First-principles data

With GGA-PBEsol, we obtain for Cu2SiS3 [Cm] an energy relative to the Cc order of 117.3 meV/atom.